Calculated properties

crystal  case  method  remark  result
2×1-reconstructed Si(100) with NH2 and H sharing each dimer and no alternation of the NH2 side along the row  reaction N-H* + SiMe3(NMe2) → N-SiMe3* + HNMe2 (first ligand exchange), cell cross-section 1.18 nm² parallel to the surface  HSE06-D3(BJ)//r²SCAN+rVV10  not checked against measurements  adsorption energy before reaction (negative if bound) -0.57 eV; reaction energy (from the separated reactants to the separated products) -0.45 eV; reaction energy (from the separated reactants to the adsorbed products, before desorption) -0.88 eV; desorption energy of the gaseous product 0.43 eV
α-cristobalite SiO2(101) with 4.9 single silanols per nm²  reaction O-H* + Hf(MeCp)2Me(OMe) → O-Hf(MeCp)2(OMe)* + CH4 (first ligand exchange), 1.63 nm² cell  ωB97M-V//r²SCAN+rVV10  not checked against measurements  adsorption energy before reaction (negative if bound) -1.25 eV; reaction energy (from the separated reactants to the separated products) -2.58 eV; reaction energy (from the separated reactants to the separated products, at the best site found) -2.70 eV; reaction energy (from the separated reactants to the adsorbed products, before desorption) -2.63 eV; desorption energy of the gaseous product 0.05 eV
bare α-Al2O3(0001)  ligand transfer O* + SiF4 → O-SiF3* + F*, which hands F to a top Al atom (originally bonded to 3 O), 1.37 nm² cell  HSE06-D3(BJ)//r²SCAN+rVV10  not checked against measurements  adsorption energy before reaction (negative if bound) -2.20 eV; reaction energy (from the separated reactants to the product) -3.18 eV
clean 2×1 surface of pseudomorphic Si0.5Ge0.5(001) with the Si in-plane lattice parameter (in-plane strain −2.0%)  reaction SiH2Cl2(g) → SiHCl2* + H* (dissociative adsorption) at the two atoms of one dimer (bare Ge and bare Ge), cell cross-section 2.36 nm² parallel to the surface  RPBE//r²SCAN+rVV10  not checked against measurements; one random arrangement of the alloy  adsorption energy before reaction (negative if bound) 0.14 eV; reaction energy (from the separated reactants to the product) -0.76 eV